First-principles data

zinc-blende GaN in F-43m, Si substituting for Ga, 1 in 16 by DFT-LDA (remark: doubtful: it includes the strain energy of another functional's geometry) → substitution energy E$_{sub}$ 0.0 eV
orthorhombic RuB$_{2}$, iron dopant on a ruthenium site, 1 in every 8 substituted by SevenNet-0 (machine-learned potential) → substitution energy E$_{sub}$ 0.5 eV